formula & symmetry & case & theory & remark & formation energy [eV] \\
\hline
C6Hf3NbTi2 & C2/m & neutral niobium on the hafnium site (site 1 of 2), 24-atom host supercell, chemical potentials taken from the elemental phases & HSE06 & doubtful: it includes the strain energy of another functional's geometry & 0.63 \\
Si2Ti2W & P4/mbm & neutral tungsten vacancy, 30-atom host supercell, chemical potentials taken from the elemental phases & r²SCAN+SOC & doubtful: it includes the strain energy of another functional's geometry & 2.67 \\